First-principles data

ordered SrHf0.5Zr0.5P2 (space group Imma, orthorhombic) by MACE-MPA-0 (machine-learned potential) => formation enthalpy -1.07 eV atom⁻¹
Cd3Hg3TeS3Se2 (space group Cm, monoclinic) by revM06 => theoretical lowest direct band-gap energy E_dir 1.802 eV
Cu2HgSiS2TeSe (space group P1, triclinic) by PBEsol => formation enthalpy -0.29 eV atom⁻¹
ScInGe (space group Cmcm) by HSE06 => bulk modulus K 75 GPa